DFT results

Q: What does r2SCAN+rVV10 give for RbLiSb2O6 (space group R-3)?
A: The bulk modulus is 83 GPa.

Task: estimate the r2SCAN+rVV10 result for orthorhombic Ba1 Cu1 La1 Te3 (space group Cmcm, #63).
Answer: formation energy -1.53 eV per atom

Q: What does DFT (PBE) give for Na3InThO5 (space group Cm) (compare: mixture)?
A: The volume in PBE is 14.24 Å³ per atom and the formation energy in PBE is -2.156 eV per atom.

Q: What does HSE06 hybrid DFT give for Zn2ThSiN4 (space group I-42m)?
A: The calculated band gap is 2.83 eV.

Task: estimate the r2SCAN+rVV10 result for monoclinic Br7 Rb1 (space group Cm, #8).
Answer: magnetic moment 0.00 μB per atom

Q: What does r2SCAN meta-GGA give for rhombohedral Li6 Na2 O6 Pt1 (space group R-3, #148)?
A: The formation energy is -1.70 eV per atom.

Q: What does r2SCAN, from the Fermi surface give for tetragonal Hf3 Os5 Sc4 (space group P4/mmm, #123)?
A: The mean plasma frequency is 2.13 eV.

Task: estimate the r2SCAN+U+rVV10 result for tetragonal Ca1 Cl4 Cr1 (space group I4/mcm, #140).
Answer: calculated band gap 2.31 eV

Task: estimate the r2SCAN+rVV10 result for monoclinic Cr1 H5 N2 (space group C2/c, #15).
Answer: largest atomic moment 2.10 μB, magnetisation 0.00 T and lead of parallel spins over the best other order -124 meV per magnetic atom

Q: What does r2SCAN meta-GGA give for cubic O4 Ru2 Zn1 (space group Fd-3m, #227)?
A: The volume is 11.0 Å³ per atom.

Task: estimate the r2SCAN+rVV10 result for Cs2CdTcCl6 (space group Fm-3m).
Answer: formation energy -1.60 eV per atom

Task: estimate the r2SCAN+U result for BeCl2 (space group I-42d).
Answer: shear modulus 15.6 GPa and Young's modulus 36.4 GPa